Computed values

Within DFT-PBEsol, intermetallic CuNiGaAl in P4mm (at the lattice parameters of PdNiGaAl) is found to have a phonon-limited resistivity at 300 K of 12 μΩ cm. intermetallic PdAu$_{2}$Zn in P4mm was studied in DFT-PBEsol, where its phonon-limited resistivity at 300 K equals 5 μΩ cm. 9R Cu was studied in DFT-PBEsol, where its phonon-limited resistivity at 300 K equals 2 μΩ cm. Experimentally, Cu (fcc, Fm-3m) has a resistivity of 1.68 μΩ cm (273 K). Within DFT-r2SCAN, intermetallic LaMgAg$_{2}$In$_{2}$ in P$\bar{3}$m1 is found to have a phonon-limited resistivity at 300 K of 34 μΩ cm. Within DFT-PBEsol, intermetallic Pt$_{2}$Ag in P$\bar{3}$m1 is found to have a phonon-limited resistivity at 300 K of 8 μΩ cm. intermetallic Ca$_{2}$Mg$_{3}$Au in R$\bar{3}$m was studied in DFT-r2SCAN, where its phonon-limited resistivity at 300 K equals 14 μΩ cm. Within DFT-PBEsol, intermetallic SrAu$_{4}$Ag in F$\bar{4}$3m is found to have a phonon-limited resistivity at 300 K of 20 μΩ cm. intermetallic Ru$_{3}$Cu in Pmmm was studied in DFT-r2SCAN, where its phonon-limited resistivity at 300 K equals 24 μΩ cm. Within DFT-r2SCAN, the silver copper antimonide AgCuSb$_{2}$ in Amm2 is found to have a phonon-limited resistivity at 300 K of 21 μΩ cm. TiPdRhGa in I-4m2 was studied in DFT-PBEsol (remark: doubtful), where its phonon-limited resistivity at 300 K equals 40 μΩ cm. Within DFT-r2SCAN, intermetallic CaPtAl$_{3}$ in I4mm is found to have a phonon-limited resistivity at 300 K of 12 μΩ cm. Within DFT-r2SCAN, the molybdenum cobalt boride MoCo$_{2}$B$_{2}$ in I4/mmm is found to have a phonon-limited resistivity at 300 K of 20 μΩ cm. HfTiCN in P2/m was studied in DFT-PBEsol, where its phonon-limited resistivity at 300 K equals 17 μΩ cm. TaVMo2 in Cmmm was studied in DFT-PBEsol, where its phonon-limited resistivity at 300 K equals 7 μΩ cm. Within DFT-PBEsol, the lanthanum lithium zinc silicide La$_{2}$LiZnSi$_{2}$ in P$\bar{6}$m2 (at the lattice parameters of La$_{2}$CuZnSi$_{2}$) is found to have a phonon-limited resistivity at 300 K of 126 μΩ cm. Within DFT-r2SCAN, the lanthanum ruthenium germanide LaRuGe in P6$_{3}$/mmc is found to have a phonon-limited resistivity at 300 K of 54 μΩ cm.